Computed values

HSE06 gives a neutral Sc vacancy in CaScCu2Ge2 (P-3m1) (24-atom cell, from the pure elements) (remark: doubtful: it includes the strain energy of another functional's geometry) an E_form of 3.21 eV.
PBEsol gives the (1 0 1) surface plane of Rb2TeCl2Br4 (I4/m) (thickness t = 12.2 Å) (remark: doubtful: the cells may differ in a second way, such as a distortion that only some of them made, so their differences needn't come from the stated change) a γ_surf of 0.05 J m⁻².
HISS predicts that the (0 1 0) surface plane of InAl4P2As3 (Cm) (thickness t = 6.0 Å) has a calculated E_g (direct) of 1.514 eV.
PET-OMat-S (machine-learned potential) gives Pb substituting for Al (site 3 of 4) in TiCo2Ni3Al4 (P4mm) (1 in 16) a substitution energy of 2.94 eV.
r2SCAN predicts that the (101) surface of Ba9In4 (I4/m) (16.2 Å film) has a work function φ of 2.23 eV.
EAM (force field) predicts that intermetallic CoNi3 (R-3m) has a lowest optical-branch frequency at the BZ center (negative for an imaginary mode) of 99.80 1/cm.
HSE06 predicts that a neutral molybdenum monovacancy (V_Mo) (site 2 of 2) in intermetallic Mo2IrRh (Pmm2) (pure-element reservoirs, 32-atom supercell) (remark: doubtful: it includes the strain energy of another functional's geometry) has an E_form of 3.49 eV.
PBEsol gives gold substituting for ruthenium (Au_Ru) (site 2 of 2) in six-layer hexagonal barium ruthenate (sublattice concentration 1/6) a DOS within ~0.4 eV of E_F of 0.642 states/eV per atom.
r2SCAN predicts that the (11-20) surface plane of intermetallic PtCu2 (P-3m1) (thickness t = 6.7 Å) has a nearest-neighbor distance averaged over all atoms of 2.495 Å, a z_max − z_min of the slab's atomic positions of 5.229 Å and a shortest interatomic contact of 2.407 Å.
PBE0 gives a neutral scandium-on-zinc antisite defect (Sc_Zn) in scandium zinc chromium oxide (ScZnCrO4) (Imma) (28 atoms per supercell) a calculated maximum gap around the Fermi energy of 3.869 eV and a calculated ε(lowest unoccupied) − ε(highest occupied) of 0.000 eV.
PET-MAD-S 1.6 (machine-learned potential) predicts that indium substituting for germanium (In_Ge) in L12 Ni3Ge (Pm-3m) (sublattice concentration 1/8) has a substitution energy of 0.93 eV.
PBEsol predicts that a neutral gold monovacancy (V_Au) (next to 8 Ag and 4 Au) in intermetallic Au5Ag4In2 (Pbam) (44 atoms per supercell) has a DOS within ~0.4 eV of E_F of 0.294 states/eV per atom.